compound	symmetry	system	functional	remark	result
one Ga atom on free-standing monolayer 1H-MoTe2 with one Te vacancy in the upper face	-	where it lands from above	r2SCAN+rVV10	-	atoms-in-molecules (AIM) charge on Ga 0.10 e; Hirshfeld moment on Ga 0.07 Bohr magnetons; net spin moment 1 Bohr magnetons; d_min(Ga–Mo) 2.48 Å
GaN (101̄0) face with all top gallium sites singly occupied by OH and all top nitrogen sites singly occupied by hydrogen	-	surface Ga atom (bonded to 3 N, and to Cl of the adsorbate; 1.7 Å below the adsorbate-free surface's top heavy atom) beside reacted SiMe3Cl (split into C3H10OSi (with OH from the slab, with no bond to the surface) and Cl (on Ga)), θ = 1.01 nm⁻²	r2SCAN on r2SCAN+rVV10 geometries	other products may be lower	Bader charge on Ga in the ground state 1.62 e; Bader charge on core-ionised Ga, counting the hole's positive charge 1.94 e
bare In₀.₅Ga₀.₅As (110) substrate	-	surface Ga atom (bonded to 3 As, and to N of the adsorbate; 0.6 Å below the adsorbate-free surface's top heavy atom) beside intact adsorbed NH3, θ = 0.69 nm⁻²	r2SCAN on r2SCAN+rVV10 geometries	the alloy is an ordered stand-in	Bader charge on Ga in the ground state 0.84 e; Bader charge on core-ionised Ga, counting the hole's positive charge 0.79 e
tantalum(III) nitride	P6̄2m	Ga diffusion by exchange with a vacancy, substituting for Ta, as a complex with a vacant Ta site	r2SCAN	-	Bader charge of Ga in the lowest-energy configuration 1.12 e; magnetic moment of the gallium atom in the minimum-energy configuration 0 Bohr magnetons; relaxation volume in the lowest-energy state -0.6 Å3; shortest Ga-N distance in the lowest-energy state 1.86 Å
Ga on Ti's site in amorphous Ti47N33O20	-	mean over sites	r2SCAN	a learned potential made the glass	atoms-in-molecules (AIM) charge on Ga 1.17 e; Bader volume of Ga 10.3 Å3; local magnetic moment of Ga 0 Bohr magnetons; d_min(Ga–X), X = any neighbouring atom 1.96 Å
a-InGaZnO₄ with OH coverage of 6.9 nm⁻²	-	surface Ga atom (bonded to 3 O, and to N of the adsorbate; 1.3 Å below the adsorbate-free surface's top heavy atom) beside the adsorbed product of the step O-Sn(iPr)(NMe2)2* + H2O → O-Sn(iPr)(NMe2)(OH)* + HNMe2 (earlier: Sn(iPr)(NMe2)3 binds at O-H and loses NMe2 as HNMe2), θ = 0.86 nm⁻²	r2SCAN on r2SCAN+rVV10 geometries	one small patch, and a learned potential made the glass; the surface is metastable, as it has a lower form; the product may have lower forms	Bader charge on Ga in the ground state 1.84 e; Bader charge on core-ionised Ga, counting the hole's positive charge 2.21 e